NaMgIn2 [P4/mmm] by r²SCAN → crystallographic density Dx 4.73 g/cm^3, formation energy with respect to competing phases 20 meV/atom, E_coh per atom 2.08 eV per atom, DOS(EF) 0.34 per eV per atom